Calculated properties

K2Ba9Sn3O4 (Cmmm) / r²SCAN+rVV10 / net spin moment: 0.00 Bohr magnetons per atom
triclinic CuIn₃Se₅ (P1) / an optimally tuned hybrid (PBE-based, with a spin-orbit correction) / calculated direct–fundamental bandgap difference (optimally tuned hybrid functional): 0.00 eV
monoclinic Sm₃ReO₈ (P2₁/c), (1 0 1̄) face / r2SCAN / E_surf: 0.99 J/m²
half-Heusler ScNiSb (F-43m) / r2SCAN / net spin moment: 0.00 Bohr magnetons per atom
tetragonal Zr₂WSi₂ (P4/mbm) / r2SCAN / ΔEf: -0.77 eV per atom
tetragonal Fe₃AlN₄ (P4̄m2) / r2SCAN / maximum local moment m_max: 3.26 μB / magnetisation μ0M: 0.00 T
Sc4GeTe4 (P21/m) / r²SCAN+rVV10 / Wulff-shape surface energy Σγ_hkl A_hkl/ΣA_hkl: 0.46 J/m² / area fraction of the dominant facet family in the Wulff shape: 54 % / flatness of the equilibrium crystal habit: 2.28 / Wulff shape elongation: 1.19 / particle sphericity from the Wulff construction: 0.76 / E_f of a 5 nm nanoparticle: -1.170 eV per atom
tetragonal Sc₂₀O₁₉ (I4/m) / r²SCAN+rVV10 / shear modulus: 109 GPa / modulus of elasticity in tension: 273 GPa
hexagonal TmNb₃MoS₈ (P6₃/mmc), (0001) face / r2SCAN / E_surf: 0.72 J/m²
LiGdAg7Hg16Ga7S32 (P-42m) / r2SCAN / ΔEf: -0.48 eV per atom
cubic Lu₂Sc₂C₃ (I2₁3), (1 0 0) face / r²SCAN+rVV10 / ionization potential (semilocal DFT): 3.28 eV / electron affinity χ from a semilocal functional: 2.63 eV
monoclinic ThFeGe₂ (P2₁/m), (1 0 1̄) face / r2SCAN / E_surf: 1.16 J/m²
rhombohedral Ni₁₂Ge₄BTe₇ (R3m), (0001) face / PET-MAD, on structures that it relaxed and DFT didn't (remark: on the first side of (0001), with the saddle 0.51 eV below the gas) / Ea(H₂O(g) dissociative adsorption, MLIP//MLIP): 0.00 eV
triclinic KNaBa₄Ir₂O₁₂ (P1̄) / r2SCAN / theoretical density: 6.48 g/cm^3 / energy above the lowest-energy combination of other phases: 18 meV atom⁻¹ / cohesive energy: 4.85 eV per atom
monoclinic CuSi₂P₃ (Cc) / HSE06 / net spin moment: 0.00 Bohr magnetons per atom
rhombohedral Li₆Mg₅Ni₁₄Cu₄Bi₁₆ (R3̄m) / r2SCAN / theoretical density: 8.62 g/cm^3 / energy above the lowest-energy combination of other phases: 89 meV atom⁻¹ / cohesive energy: 3.12 eV per atom / density of states at the Fermi level: 0.39 per eV per atom
tetragonal LaHg₁₁ (I4₁/amd) / r2SCAN / mean atomic volume: 26.8 Å3/atom
tetragonal KNaTiGeO₅ (P4/nmm) / r2SCAN / net spin moment: 0.00 Bohr magnetons per atom
triclinic Sr₁₅HgW₈O₄₀ (P1) / r2SCAN / theoretical density: 6.78 g/cm^3 / energy above the lowest-energy combination of other phases: 28 meV atom⁻¹ / cohesive energy: 6.06 eV per atom
tetragonal Mg₂Pt₇Au (P4/mmm), (1 1 5) face / r2SCAN / vacuum work function: 4.98 eV
trigonal Ni₂In₂Ge (P3̄m1) / r2SCAN / net spin moment: 0.00 Bohr magnetons per atom
monoclinic Na₇O₂(PO₄) (Cc) / PBEsol / calculated smallest valence-to-conduction band separation at the same k-point: 1.92 eV
Li2NiSn (F-43m), (111) surface / RPBE / H adsorption energy (RPBE): -0.49 eV
monoclinic MgIn₃As₃Te (C2/m) / r²SCAN+rVV10 (remark: the magnetic order is undecided) / net spin moment: 0.02 Bohr magnetons per atom